Compound	Space group	Case	Functional	Remark	Result
amorphous In-Ga-Zn-O (In:Ga:Zn = 5:1:3)	-	O atom (bonded to 4 In; 3.86 Å from the defect) at interstitial H (charge +1; as a hydroxyl; nearest metals In at 2.5 Å, Ga at 2.5 Å, Zn at 2.9 Å, In at 2.9 Å and In at 3.1 Å)	LAK on r2SCAN geometries	such values missed their lab check; a learned potential made the glass; includes a lasting rearrangement of the glass	¹⁷O quadrupole coupling C_Q (eQV_zz/h) 1.06 MHz
reaction Ru(Me-amd)2(CO)2* → Ru(Me-amd)2(CO)* + CO* on Ru(10-15) precovered with 5.9 Si per nm²	-	1.69 nm² cell, Me-amd: N,N'-dimethylacetamidinate	rev-vdW-DF2	this method missed its lab check on clean surfaces' barriers; no saddle, as the path falls straight to the products	maximum energy along the proposed reaction path, relative to the gas-phase reactant -2.63 eV
bare, unpassivated (100) TiN	-	C atom (bonded to 2 H, O and C; one of 4 alike) of intact adsorbed Si(OEt)4, adsorption density 0.86 nm⁻²	r2SCAN+rVV10	-	d_min(C–H) 1.09 Å; longest C–H bond 1.10 Å; C–O bond length 1.42 Å; bond length d(C-C) 1.52 Å; height relative to the topmost heavy atom of the surface before adsorption 2.9 Å
gas-phase reaction HfCp2Cl2 + Si(OSiH3)3 → HfCp2Cl + SiCl(OSiH3)3	-	second reactant: a molecular model of an E′ centre, which is a threefold Si with an unpaired electron; surface modeled: silica	PW6B95-D3(BJ)//ωB97X-D3(BJ)	not checked against measurements; strong spin-orbit coupling is left out	molar reaction enthalpy ΔrH at T = 298 K -39.4 kJ/mol
gas-phase dissociative electron attachment e⁻ + Mo(CO)5(SMe2) → Mo(CO)5⁻ + Me2S	-	-	r2SCAN-D4//ωB97X-D3(BJ)	not checked against measurements	thermochemical onset at 0 K -0.76 eV
reaction Cu(P(CH3)3)(Cp)* → Cu(P(CH3)3)* + (Cp)* on Al-terminated θ-CuAl2(001) precovered with 15.9 Al per nm²	-	lateral cell area: 1.83 nm²	r2SCAN+rVV10//rev-vdW-DF2	the same calculation in rev-vdW-DF2 missed its lab check on clean surfaces' barriers; an adsorbed state may be short-lived; the saddle has no imaginary mode on a rigid slab; the saddle is mainly another motion than the bond's breaking	activation energy from the adsorbed reactant 0.20 eV
NH3_ads + F_ads → NH2_ads + HF_ads on mixed Mo/Si-terminated tetragonal MoSi2(110)	-	-	RPBE//rev-vdW-DF2	-	transition-state energy relative to the separately adsorbed reactants 1.34 eV
bare In0.5Ga0.5As(110) following chlorine adsorption, 4.1 × 10¹⁴ cm⁻² Cl added	-	reaction Cl(g) → Cl(surface), A = 1.46 nm² per surface cell	HSE06//r2SCAN+rVV10	r2SCAN+rVV10 missed its lab check on metals; a rebuilt layer, which a real surface needn't reach; the alloy is an ordered stand-in	cumulative average reaction energy up to this coverage, starting from zero -2.98 eV
α-AlF3(01-12) at its fivefold-coordinated site	-	ligand transfer F* + BCl3 → Cl* + BFCl2, which hands Cl to a top Al atom (originally bonded to 5 F; already with 2 Cl in place of as many F), A = 1.92 nm² per surface cell	r2SCAN+rVV10	-	zero-point energy contribution to the adsorption energy prior to reaction 0.04 eV
first transition state in the aqueous cleavage of the B-O bond of B(OH)2-OSi(OH)3 (a cluster model of borosilicate glass) by F⁻	-	no further explicit waters, etchant at 1 mol/L, associative path; at this point: B-F forms	ωB97M-V/SMD//B3LYP-D4	-	WBI of the B–O bond to the leaving group 0.89; IAO atomic charge at the B centre 0.94 e; charge of the departing O atom in the intrinsic atomic orbital basis -0.90 e; Wiberg index for the partially formed B-F bond 0.22
gaseous BMe3(thf)	-	name: trimethyl(tetrahydrofuran)boron	ωB97M-V//ωB97X-D3(BJ)	not checked against measurements	vertical ionization energy 9.41 eV; adiabatic ionisation potential (AIP) 7.97 eV
Zn-site-doped InGaZnO4 (R3m, Hf/(Hf + Zn) = 4 at.%, N_Hf = 4.9×10²⁰ cm⁻³)	-	Ga and Zn on separate crystal planes, periodically arranged neutral dopants, cell fixed to the undoped r2SCAN one, spin-orbit interaction omitted	r2SCAN meta-GGA	not checked against measurements	height of the Fermi level above the conduction band bottom 1.122 eV
α-Al2O3	R-3c	Ru in an interstitial position, charge +1, spin 1/2, about Ci symmetry, nucleus: Al with 6 O at 1.84 to 1.97 Å, 3.67 Å from the atom with the most spin, mean of 2 alike	HSE06 hybrid DFT	the isotropic part lacks core polarization	principal ²⁷Al hyperfine coupling of smallest magnitude 1.14 MHz; intermediate-magnitude principal value of the ²⁷Al hyperfine tensor 1.21 MHz; largest-magnitude principal component of A(²⁷Al) 2.35 MHz
a-GaZnO (Ga:Zn = 1:2)	-	O atom (bonded to 4 Zn at 1.95 to 2.01 Å), melt-quench model no. 5, without defects	LAK on r2SCAN geometries	such values missed their lab check; a learned potential made the glass	¹⁷O quadrupole coupling C_Q (eQV_zz/h) 1.71 MHz
hydroxylated α-cristobalite SiO2(101) (single silanols, 4.9 OH/nm²)	-	band of the O-H stretch of weakly hydrogen-bonded OH bonded to Si (2 modes per cell) at the reacting site after the step In-O-H* + HfCl4 → In-O-HfCl3* + HCl (earlier: InMe3 binds at O-H and loses Me as CH4, then H2O replaces the grafted group's Me with OH, releasing CH4 (twice)), A_cell = 1.6 nm²	r2SCAN+rVV10	such values missed their lab check in r2SCAN+rVV10; the product may have lower forms	position of the band's lowest-lying mode in the harmonic approximation 3750 cm-1; maximum harmonic wavenumber among the band's modes 3779 cm-1; harmonic IR band position for out-of-plane polarization 3755 cm-1; ω_harm (E ∥ surface) 3764 cm-1
hydrogen interstitial defect in a-Sn-Zn-O, Sn/Zn = 1/1	-	average over sites	r2SCAN meta-GGA	a learned potential made the glass; not checked against measurements; the RPA puts such levels lower in energy	(+1/-1) transition level below the conduction band minimum (only hydride configurations counted for charge -1) -1.23 eV
amorphous In-Ga-Zn oxide (In:Ga:Zn = 2:1:3)	-	Zn atom (bonded to 4 O; 3.94 Å from the defect) at an O vacancy holding one H (charge -1; as H on metal; the missing O was bonded to 1 In, 1 Ga and 1 Zn; nearest metals Zn at 1.7 Å, Ga at 1.7 Å, In at 2.3 Å, In at 2.8 Å and Zn at 3.2 Å)	HSE06 on r2SCAN geometries	such values missed their lab check; a learned potential made the glass; it may ionize in a larger cell; metals trap two of the electrons, and in HSE06 such forms are almost never as stable as charge +1; the sign means little, as η is near 1	⁶⁷Zn quadrupole coupling constant (C_Q) 12.5 MHz
antipolar orthorhombic (Pbca) HfO2 with La on 12.5% of the cation sites and compensating vacancies on 3.12% of the O sites, with the dopants filling adjacent cation planes in turn, normal to the polar phase's c axis	-	stress-free, Hf28La4O62 cell	r2SCAN+rVV10	-	volume/cation 34.28 Å3
gas-phase dissociative ionization e⁻ + Mg(NH2)(NHtBu) → Mg(NH2) + NHtBu⁺ (rearranged) + 2 e⁻	-	-	PBE0-D3(BJ)//ωB97X-D3(BJ)	not checked against measurements	thermochemical onset at 0 K 8.06 eV
wurtzite GaN alloyed with Mg and Sn at 25% and 25% of the cation sites, respectively	-	unstressed, one Ga24Mg12Sn12N48 SQS, uniform polarity inversion across the flat-layer hexagonal state	DFT-LDA	the same calculation in r2SCAN+rVV10 missed its lab check; real films switch at far lower fields	intrinsic switching field from the maximum slope of the energy path, forward 28.0 MV/cm; Ec,int from the path's maximum slope, backward direction 27.0 MV/cm
amorphous InGaZnO4 bearing 6.9 OH groups per square nanometer	-	C atom (bonded to 3 H and Pt; one of 3 alike) of intact adsorbed Pt(MeCp)Me3, adsorption density 0.86 nm⁻²	PBEsol ΔSCF on r2SCAN+rVV10 geometries	not checked against measurements; one small patch, and a learned potential made the glass; the surface is metastable, as it has a lower form; partly dissociated, with a bond stretched by over 18%; a bond of the surface opens	core-level C 1s binding-energy shift (relative to C bonded to 3 H and Pt in gaseous Pt(MeCp)Me3) -0.52 eV
unsupported (-111) nanosheet comprising 3 cationic layers of m-ZrO2 (P21/c)	-	double-sided H2O adsorption, 4 per side per 44 Å² cell	HSE06 on r2SCAN+rVV10 geometries	this method missed its lab check; some molecules are loosely bound and turn easily; sensitive to the arrangement of H; the k-mesh can miss a band edge	bulk-referenced IP of the surface with the higher vacuum energy 6.34 eV
interstitial O in a stack of amorphous Al2O3 sandwiched between TiN(001) electrodes	-	at a depth of 2.1 Å into the electrode from interface 1, 8.6×10¹³ cm⁻²	DFT (PBEsol)	one site in one model; the defect moves or rebonds away from this site; includes a wider rearrangement of the stack; only its sign was checked against measurements	ΔSBH for electrons (positive = increase in effective work function) -0.08 eV
a-InGaO (In:Ga = 2:1)	-	O atom (bonded to 4 In; 2.99 Å from the defect) at an O vacancy (charge +2; the missing O was bonded to 2 In and 1 Ga; nearest metals Ga at 1.9 Å, In at 2.5 Å, In at 2.8 Å, In at 3.2 Å and In at 3.6 Å)	r2SCAN meta-GGA	not checked against measurements; a learned potential made the glass; includes a lasting rearrangement of the glass; without the cell's charged background, about 0.2 eV higher per unit of positive charge; with the core hole its sign may differ	initial-state oxygen 1s core-electron binding energy minus its mean value in the film without defects 0.27 eV; initial-state ΔBE(O 1s) vs. the same atom without the defect -0.42 eV